First-principles data

| Compound | Case | Method | Remark | Initial-state ΔBE(O 1s) vs. the O mean in the defect-free film [eV] | O 1s BE shift (initial state only, same atom, defective minus pristine) [eV] |
|---|---|---|---|---|---|
| non-crystalline InGaZnO4 | O atom (bonded to 2 In and 1 Ga; 3.39 Å from the defect) at an O vacancy (charge 0; the missing O was bonded to 3 In and 1 Zn; nearest metals Zn at 1.6 Å, In at 1.6 Å, In at 2.3 Å, In at 2.5 Å and Ga at 3.6 Å) | r2SCAN | not checked against measurements; a learned potential made the glass; with the core hole its sign may differ | -0.04 | 0.12 |